Calculated properties

compound  space group  case  method  remark  result
Au4LaY  -  (101)-oriented film, about 10 Å thick, with Ag for the outermost Au  HSEsol+SOC  -  calculated VBM–CBM gap 0.00 eV
HfPd2Si2  I4/mmm  -  DFT-HSE06  -  calculated VBM–CBM gap 0.00 eV
MgRh4Zr3  R-3m  -  HISS  -  electronic density of states near the Fermi level (within about 0.4 eV) 0.567 states/eV per atom
Tl3AgH4  Imm2  -  EV93  -  effective mass of electrons 0.36 m_e
NbO  Pm-3m  substitutional Cl impurity at the O site, 1 in 12  DFT-r2SCAN  -  electronic density of states near the Fermi level (within about 0.4 eV) 0.441 states/eV per atom
In3Al2PSb4  R3m  (11-20) surface, 8.8 Å film  HSE12s  doubtful: it includes the strain energy of another functional's geometry  surface energy γ 0.50 J/m2
Mg6La2Ge3  -  (10-10) film, about 7 Å thick (on the ordered crystal's own axes), with Sn for the outermost Ge  optB86b-vdW  -  electronic density of states near the Fermi level (within about 0.2 eV) 0.560 states/eV per atom
Ba3Nb2O9Ti  P-3m1  neutral F interstitial defect, 30-atom cell  vdW-DF3-opt2  -  electronic density of states near the Fermi level (within about 0.4 eV) 0.216 states/eV per atom